Computed values

At the r²SCAN level, LuSi (lutetium monosilicide) (Cmcm) shows an electron-phonon coupling constant λ of 0.272 and an electrons' mean free path at 300 K of 9.279 nm.

According to HSE06, Rb2KTlI4 (P2/m) (remark: without LO-TO splitting) has a highest zone-center phonon of 101 cm-1.

At the PET-OMAD-S (machine-learned potential) level, BaLaCu2Zn2 (P-3m1) (remark: doubtful: it relaxed to a cell whose proportions differ from the given one's by over 8%) shows a volume of 22.9 Å³/atom.

At the MS-B86bl level, VTa3Hf2C4 (C2) shows a volume of 13.3 Å³/atom.

At the PET-MAD-S 1.6 (machine-learned potential) level, Ga2Cu2Se2TeS (C2) shows a transverse speed of sound in a polycrystal of 2.289 km/s and an elastic Debye temperature of 270.7 K.

According to TASK, BSi2As (I-42d) (at the lattice parameters of BSi2P) has a theoretical band gap of 0.32 eV.

At the PBEsol level, LuYLa2O6 (P-6m2) shows a hole mass (harmonic mean over directions) of 1.645 m_e, a shear modulus (Hill average) of 38.03 GPa, a Young's modulus (Hill average) of 102.1 GPa, an elastic constant C11 of 140.7 GPa, an elastic constant C12 of 92.04 GPa and an elastic constant C13 of 52.93 GPa.

According to HSE06, GaAg3 (Pm-3m) has a density of states within about 0.2 eV of the Fermi level of 0.281 states/eV per atom.

At the HSE12s+SOC level, LaPd4Au (Cmmm) shows a volume of 19.0 Å³/atom.

At the r²SCAN level, Cu3Ag5 (P4/mmm) (+0.75% [110] uniaxial strain) shows a lattice constant a of 2.883 Å, a lattice constant c of 14.57 Å, a density of 10.01 g/cm³, a mean distance to the nearest neighbour of 2.671 Å, a shortest distance from Ag to its first shell of neighbours of 2.683 Å and a longest distance from Ag to its first shell of neighbours of 3.128 Å.

At the PBEsol level, chalcopyrite CuGaSe2 (I-42d) (remark: doubtful: two programs disagree under PBEsol) shows a lattice thermal conductivity along the c axis at 300 K of 10.12 W/(m K).

At the vdW-DF2 level, La2GaSn2Ge (P-6m2) (remark: doubtful: it includes the strain energy of another functional's geometry) shows a formation energy of -0.34 eV/atom.

At the HSE06 level, SrBaN6Cl2 (Pm) shows a volume of 18.5 Å³/atom.

At the PBEsol level, GaAlZnSe2STe (P1) shows a formation energy of -0.65 eV/atom.

According to r²SCAN+D3(BJ), C2H6Zn (P21/c) (external pressure of 2 GPa) (remark: without LO-TO splitting) has a highest zone-center phonon of 3135 cm-1.

At the HSE06 level, Ba2LaRuO6 (R-3) (-1.5% biaxial strain in the (0001) plane) (remark: not the ground state) shows a theoretical band gap of 2.22 eV.

According to LDA, Ni2PdS4 (Cmmm) has a density of states within about 0.2 eV of the Fermi level of 0.559 states/eV per atom.

At the r²SCAN+SOC level, MoTi3Si2 (Fmm2) (+2% [010] uniaxial strain) shows a density of states within about 0.2 eV of the Fermi level of 0.750 states/eV per atom, an energy relative to the unstrained cell of 5.393 meV/atom and a uniaxial stress, positive in tension of 5.613 GPa.

At the r²SCAN level, Mg2CdZn2S5 (I-4m2) (remark: without LO-TO splitting) shows a highest zone-center phonon of 415 cm-1.

According to r²SCAN, ordered Ge0.25Si0.75 (P3m1) (external pressure of 2 GPa) has a volume of 20.3 Å³/atom.

At the PBEsol level, ScBaS2F (P4/mmm) shows a long-wavelength refractive index (mean over directions) of 2.490.

According to r²SCAN, Mg2GaPN4 (Pmn21) (remark: without LO-TO splitting) has a highest zone-center phonon of 935 cm-1.

At the HSE06 level, RhPdZnAl (P4mm) (remark: without LO-TO splitting) shows a highest zone-center phonon of 335 cm-1.

According to r²SCAN, Zn2Hg4TeSe5 (Cm) has a volume of 28.0 Å³/atom.

At the BEEF-vdW level, GaTi2HfB (P4/mmm) (remark: without LO-TO splitting) shows a highest zone-center phonon of 687 cm-1.

At the HSE06+BSE level, β-NaFeO2-type zinc germanium nitride shows a refractive index at 589 nm with excitons of 2.445. In the lab, ZnGeN2 (Pna21) shows a refractive index of 2.46 (film, at 632.8 nm, along c, ellipsometry).

According to PBEsol, PdRb2F3Cl (Amm2) has a bulk modulus of 18 GPa.

According to HISS+SOC, AlGa3As3Sb (R3m) has a theoretical band gap of 0.71 eV.

At the rSCAN level, Ti6Mn3Tl2In (Cmmm) (remark: doubtful: it includes the strain energy of another functional's geometry) shows a formation energy of -0.09 eV/atom.

According to PET-OMat-S (machine-learned potential), CdMgGe2As4 (I-4) (-1% [100] uniaxial strain) has a volume of 25.9 Å³/atom.

According to GAM, Pt10SiGe (P-1) (remark: doubtful: it includes the strain energy of another functional's geometry) has a formation energy of -0.24 eV/atom.

At the SevenNet-l3i5+D3(BJ) (machine-learned potential) level, HfSrSi2O7 (Cmcm) shows a bulk modulus of 98 GPa.